{"formula": "short-circuited Ir(111)/wurtzite Zn0.67Mg0.33O(0001)/Ir(111) capacitor", "case": "sharp-interface monodomain model, 8 cation planes, ordered supercell with zigzag minority-cation chains, Ir (fcc, Fm-3m) strained to the film's in-plane cell", "xc": "PBEsol on r²SCAN+rVV10 geometries", "remark": "not checked against measurements; a band edge is near the Fermi level in r2SCAN+rVV10, so carriers may spill into the film", "out-of-plane electric field Ez inside the film (negative if antiparallel to P) [MV/cm]": 4.8}
{"formula": "metal-ferroelectric-metal stack of (001)-oriented P4mm BaTiO3 and Rh(001) electrodes at zero bias", "case": "16 cation planes thick, ending in TiO2 below and BaO above, fcc Rh strained to fit the film, abrupt single-domain model, polarized toward the top interface", "xc": "TASK on r²SCAN+rVV10 geometries", "remark": "not checked against measurements", "out-of-plane electric field Ez inside the film (negative if antiparallel to P) [MV/cm]": 1.0}
{"formula": "(001)-oriented polar orthorhombic Hf0.5Zr0.5O2 film (space group Pca2_1) between two short-circuited RhAl(110) electrodes", "case": "film thickness 8 cation planes, chemically ordered alloy, CsCl-structured RhAl strained in-plane to match the film, atomically sharp interfaces, single-domain state, P measured from cubic fluorite", "xc": "PBEsol on r²SCAN+rVV10 geometries", "remark": "not checked against measurements", "out-of-plane electric field Ez inside the film (negative if antiparallel to P) [MV/cm]": 2.1}
{"formula": "wurtzite Al0.67Sc0.33N(0001) film sandwiched between C-terminated TaC(111) electrodes under short-circuit conditions", "case": "8 cation layers thick, ordered alloy with minority cations in zigzag chains, rock-salt TaC strained to match the film, abrupt interfaces, single domain", "xc": "PBEsol in Quantum ESPRESSO on r²SCAN+rVV10 geometries", "remark": "not checked against measurements", "out-of-plane electric field Ez inside the film (negative if antiparallel to P) [MV/cm]": 2.2}
{"formula": "TiN/o-Hf0.5Zr0.5O2/TiN stack in short circuit ((001)-oriented Pca2_1 film, Ti-terminated (111) electrodes)", "case": "film: 8 cation layers of ordered alloy, electrodes: rock-salt TiN strained to film, model: abrupt and single-domain, P reference: cubic fluorite, top interface: 1/2 N added per outermost cation, P direction: toward top", "xc": "TASK on r²SCAN+rVV10 geometries", "remark": "not checked against measurements; a band edge is near the Fermi level in r2SCAN+rVV10, so carriers may spill into the film", "out-of-plane electric field Ez inside the film (negative if antiparallel to P) [MV/cm]": -4.3}
{"formula": "a shorted capacitor of wurtzite GaN (0001) between NiAl(110) electrodes", "case": "8 cation planes thick, CsCl-type NiAl strained to fit the film, abrupt single-domain model", "xc": "LDA on r²SCAN+rVV10 geometries", "remark": "not checked against measurements; a band edge is near the Fermi level in r2SCAN+rVV10, so carriers may spill into the film", "out-of-plane electric field Ez inside the film (negative if antiparallel to P) [MV/cm]": 4.2}
{"formula": "(100)-oriented tetragonal ZrO2 film (P42/nmc) sandwiched between short-circuited titanium-terminated TiN(111) electrodes", "case": "8 cation planes thick, clamped to the polar phase's lattice, pseudocubic indices, fourfold axis in the plane along the polar phase's long axis, rock-salt TiN strained to fit the film, abrupt single-domain model", "xc": "TASK on r²SCAN+rVV10 geometries", "remark": "not checked against measurements; a band edge is near the Fermi level in r2SCAN+rVV10, so carriers may spill into the film", "magnitude of the film's internal electric field along the surface normal [MV/cm]": 0.0}
{"formula": "a shorted capacitor of wurtzite Al0.67Sc0.33N (0001) between Mo(110) electrodes", "case": "8 cation planes thick, ordered alloy with zigzag chains of the rarer cation, bcc Mo strained to fit the film, abrupt single-domain model", "xc": "r²SCAN+rVV10", "remark": "not checked against measurements", "out-of-plane electric field Ez inside the film (negative if antiparallel to P) [MV/cm]": 2.1}
{"formula": "WN/o-Hf0.5Zr0.5O2/WN stack in short circuit ((111)-oriented Pca2_1 film, W-terminated (0001) electrodes)", "case": "film thickness 6 cation planes, chemically ordered alloy, NiAs-structured WN strained in-plane to match the film, atomically sharp interfaces, single-domain state, P measured from cubic fluorite", "xc": "TASK on r²SCAN+rVV10 geometries", "remark": "not checked against measurements", "out-of-plane electric field Ez inside the film (negative if antiparallel to P) [MV/cm]": 4.6}
{"formula": "wurtzite-structured Al0.67Sc0.33N(0001) thin film with nitrogen-terminated WN(0001) top and bottom electrodes shorted together", "case": "single-domain ordered alloy film of 8 cation planes, less abundant cation in zigzag chains, atomically sharp contacts to NiAs-type WN strained to the film", "xc": "RPBE on r²SCAN+rVV10 geometries", "remark": "not checked against measurements; an electrode reconstructed; a band edge is near the Fermi level in r2SCAN+rVV10, so carriers may spill into the film", "out-of-plane electric field Ez inside the film (negative if antiparallel to P) [MV/cm]": 2.0}
{"formula": "short-circuited SrRuO3/BaTiO3/SrRuO3 (001) capacitor with a tetragonal P4mm film and RuO2-terminated electrodes", "case": "17 cation planes thick, ending in BaO, cubic perovskite SrRuO3 strained to fit the film, abrupt single-domain model, with Pb in place of all the outermost cations at its top interface, polarized away from the top interface", "xc": "LDA on r²SCAN+rVV10 geometries", "remark": "not checked against measurements; a band edge is near the Fermi level in r2SCAN+rVV10, so carriers may spill into the film", "out-of-plane electric field Ez inside the film (negative if antiparallel to P) [MV/cm]": -1.9}
{"formula": "metal-ferroelectric-metal stack of (001)-oriented P4mm PbZr0.5Ti0.5O3 and Al(001) electrodes at zero bias", "case": "17 cation planes thick, ending in (Zr,Ti)O2, ordered alloy, fcc Al strained to fit the film, abrupt single-domain model", "xc": "PBEsol on r²SCAN+rVV10 geometries", "remark": "not checked against measurements; carriers spilled into the film in r2SCAN+rVV10, so barriers and fields reflect a pinned band edge, not the interface", "out-of-plane electric field Ez inside the film (negative if antiparallel to P) [MV/cm]": 2.0}
{"formula": "short-circuited SrNbO3/KNbO3/SrNbO3 (001) capacitor with a tetragonal P4mm film and SrO-terminated electrodes", "case": "17 cation layers, NbO2-terminated, cubic perovskite SrNbO3 strained to match the film, abrupt interfaces, single domain", "xc": "PBEsol on r²SCAN+rVV10 geometries", "remark": "not checked against measurements; sensitive to the k-mesh; carriers spilled into the film in r2SCAN+rVV10, so barriers and fields reflect a pinned band edge, not the interface; rough, as the potential in the film isn't linear", "out-of-plane electric field Ez inside the film (negative if antiparallel to P) [MV/cm]": 0.3}
{"formula": "shorted VN/BaTiO3/VN ferroelectric capacitor (tetragonal P4mm film, all layers (001)-oriented)", "case": "17 cation planes thick, ending in TiO2, rock-salt VN strained to fit the film, abrupt single-domain model", "xc": "LDA on r²SCAN+rVV10 geometries", "remark": "not checked against measurements; carriers spilled into the film in r2SCAN+rVV10, so barriers and fields reflect a pinned band edge, not the interface", "out-of-plane electric field Ez inside the film (negative if antiparallel to P) [MV/cm]": -0.3}
{"formula": "shorted capacitor of monoclinic (P21/c) ZrO2 (001) between Si-ended CoSi2(001) electrodes", "case": "8 cation planes thick, clamped to the polar phase's lattice, twofold axis a along the polar phase's long axis, fluorite-type CoSi2 strained to fit the film, abrupt single-domain model", "xc": "PBEsol on r²SCAN+rVV10 geometries", "remark": "not checked against measurements", "magnitude of the film's internal electric field along the surface normal [MV/cm]": 0.0}
{"formula": "short-circuited Ir(111)/wurtzite AlN(0001)/Ir(111) capacitor", "case": "8 cation layers thick, fcc Ir strained to match the film, abrupt interfaces, single domain", "xc": "TASK on r²SCAN+rVV10 geometries", "remark": "not checked against measurements", "out-of-plane electric field Ez inside the film (negative if antiparallel to P) [MV/cm]": 1.2}
{"formula": "wurtzite AlN(0001) film sandwiched between Si-terminated CoSi2(111) electrodes under short-circuit conditions", "case": "8-cation-plane slab, CoSi2 of the fluorite type strained in plane to fit the ferroelectric, abrupt interfaces, no domain walls", "xc": "RPBE on r²SCAN+rVV10 geometries", "remark": "not checked against measurements; an electrode reconstructed", "out-of-plane electric field Ez inside the film (negative if antiparallel to P) [MV/cm]": 2.6}
{"formula": "short-circuited Au(111)/wurtzite AlN(0001)/Au(111) capacitor", "case": "8 cation layers thick, fcc Au strained to match the film, abrupt interfaces, single domain", "xc": "LDA on r²SCAN+rVV10 geometries", "remark": "not checked against measurements; the electrode is strained by up to 6.6%", "out-of-plane electric field Ez inside the film (negative if antiparallel to P) [MV/cm]": -6.1}
{"formula": "short-circuited Al(001)/wurtzite Al0.67Sc0.33N(0001)/Al(001) capacitor", "case": "sharp-interface monodomain model, 8 cation planes, ordered supercell with zigzag minority-cation chains, Al (fcc, Fm-3m) strained to the film's in-plane cell", "xc": "r²SCAN+rVV10", "remark": "not checked against measurements; an electrode reconstructed", "out-of-plane electric field Ez inside the film (negative if antiparallel to P) [MV/cm]": 3.7}
{"formula": "a shorted capacitor of polar (Pca21) Hf0.5Zr0.5O2 (001) between W(110) electrodes", "case": "8 cation planes thick, ordered alloy, bcc W strained to fit the film, abrupt single-domain model, polarization counted from cubic fluorite, with La in place of all the outermost cations and 1/2 O removed for each outermost cation at its top interface, polarized toward the top interface", "xc": "r²SCAN+rVV10", "remark": "not checked against measurements", "out-of-plane electric field Ez inside the film (negative if antiparallel to P) [MV/cm]": 0.3}
{"formula": "tetragonal P42/nmc HfO2 (100) film sandwiched between Mo(110) electrodes under short-circuit conditions", "case": "8 cation planes thick, clamped to the polar phase's lattice, pseudocubic indices, fourfold axis in the plane along the polar phase's long axis, bcc Mo strained to fit the film, abrupt single-domain model", "xc": "LDA on r²SCAN+rVV10 geometries", "remark": "not checked against measurements", "magnitude of the film's internal electric field along the surface normal [MV/cm]": 0.1}
{"formula": "a shorted capacitor of tetragonal (P4mm) BaTiO3 (001) between Pt(001) electrodes", "case": "17 cation planes thick, ending in BaO, at -1% biaxial strain, fcc Pt strained to fit the film, abrupt single-domain model", "xc": "TASK on r²SCAN+rVV10 geometries", "remark": "not checked against measurements", "out-of-plane electric field Ez inside the film (negative if antiparallel to P) [MV/cm]": 1.5}
{"formula": "a shorted capacitor of polar (Pca21) HfO2 (001) between Ni-ended NiSi2(001) electrodes", "case": "8 cation planes thick, fluorite-type NiSi2 strained to fit the film, abrupt single-domain model, polarization counted from cubic fluorite", "xc": "r²SCAN+rVV10", "remark": "not checked against measurements; the electrode is strained by up to 6.7%", "out-of-plane electric field Ez inside the film (negative if antiparallel to P) [MV/cm]": 0.6}
{"formula": "metal-ferroelectric-metal stack of (001)-oriented P4mm KNbO3 and Ag(001) electrodes at zero bias", "case": "17 cation planes thick, ending in KO, fcc Ag strained to fit the film, abrupt single-domain model", "xc": "TASK on r²SCAN+rVV10 geometries", "remark": "not checked against measurements; sensitive to the k-mesh; carriers spilled into the film in r2SCAN+rVV10, so barriers and fields reflect a pinned band edge, not the interface", "out-of-plane electric field Ez inside the film (negative if antiparallel to P) [MV/cm]": -3.5}
{"formula": "wurtzite-phase AlN(0001) film with top and bottom RuAl(110) electrodes shorted together", "case": "8 cation layers thick, CsCl-type RuAl strained to match the film, abrupt interfaces, single domain", "xc": "LDA on r²SCAN+rVV10 geometries", "remark": "not checked against measurements; the electrode is strained by up to 6.2%; an electrode reconstructed", "out-of-plane electric field Ez inside the film (negative if antiparallel to P) [MV/cm]": 1.6}
{"formula": "wurtzite Al0.67Sc0.33N(0001) film sandwiched between Ti-terminated TiN(111) electrodes under short-circuit conditions", "case": "8 cation planes thick, ordered alloy with zigzag chains of the rarer cation, rock-salt TiN strained to fit the film, abrupt single-domain model, with 1 N added for each outermost cation at its top interface, polarized toward the top interface", "xc": "TASK on r²SCAN+rVV10 geometries", "remark": "not checked against measurements; the electrode is strained by up to 5.6%", "out-of-plane electric field Ez inside the film (negative if antiparallel to P) [MV/cm]": 8.9}
{"formula": "metal-ferroelectric-metal stack of (001)-oriented P4mm KNbO3 and Pd(001) electrodes at zero bias", "case": "17 cation planes thick, ending in NbO2, fcc Pd strained to fit the film, abrupt single-domain model", "xc": "RPBE on r²SCAN+rVV10 geometries", "remark": "not checked against measurements; sensitive to the k-mesh; carriers spilled into the film in r2SCAN+rVV10, so barriers and fields reflect a pinned band edge, not the interface", "out-of-plane electric field Ez inside the film (negative if antiparallel to P) [MV/cm]": -1.1}
{"formula": "MFM capacitor at V = 0 (film: Pca21 Hf0.5Zr0.5O2 (001), both electrodes: Mo (110))", "case": "10 cation layers thick, ordered alloy, bcc Mo strained to match the film, abrupt interfaces, single domain, polarization referenced to cubic fluorite", "xc": "TASK on r²SCAN+rVV10 geometries", "remark": "not checked against measurements", "out-of-plane electric field Ez inside the film (negative if antiparallel to P) [MV/cm]": -0.9}
{"formula": "a shorted capacitor of polar (Pca21) Hf0.5Zr0.5O2 (001) between N-ended MoN(0001) electrodes", "case": "8 cation planes thick, ordered alloy, NiAs-type MoN strained to fit the film, abrupt single-domain model, polarization counted from cubic fluorite", "xc": "LDA on r²SCAN+rVV10 geometries", "remark": "not checked against measurements; the electrode is strained by up to 8.1%; an electrode reconstructed", "out-of-plane electric field Ez inside the film (negative if antiparallel to P) [MV/cm]": 1.9}
{"formula": "short-circuited Mo(111)/wurtzite AlN(0001)/Mo(111) capacitor", "case": "8-cation-layer monodomain film, abrupt interfaces, body-centered cubic molybdenum strained to match", "xc": "LDA on r²SCAN+rVV10 geometries", "remark": "not checked against measurements; an electrode reconstructed", "out-of-plane electric field Ez inside the film (negative if antiparallel to P) [MV/cm]": -0.2}
{"formula": "wurtzite Al0.67Sc0.33N(0001) film sandwiched between Si-terminated CoSi2(111) electrodes under short-circuit conditions", "case": "8 cation planes thick, ordered alloy with zigzag chains of the rarer cation, fluorite-type CoSi2 strained to fit the film, abrupt single-domain model", "xc": "LDA on r²SCAN+rVV10 geometries", "remark": "not checked against measurements; an electrode reconstructed", "out-of-plane electric field Ez inside the film (negative if antiparallel to P) [MV/cm]": 0.6}
{"formula": "wurtzite-structured AlN(0001) thin film with zirconium-terminated ZrB2(0001) top and bottom electrodes shorted together", "case": "8 cation layers thick, AlB2-type ZrB2 strained to match the film, abrupt interfaces, single domain", "xc": "PBEsol in Quantum ESPRESSO on r²SCAN+rVV10 geometries", "remark": "not checked against measurements", "out-of-plane electric field Ez inside the film (negative if antiparallel to P) [MV/cm]": 11.8}